* Sn2AuPd (space group P-3m1): r2SCAN hyperbolic spectral bandwidth Δ(ħω) 0.00 eV, ⟨ε_2^inter⟩ (800–2500 nm) 35
* CaCu4ZnGa2 (space group R-3m): r2SCAN hyperbolic spectral bandwidth Δ(ħω) 0.00 eV, ⟨ε_2^inter⟩ (800–2500 nm) 31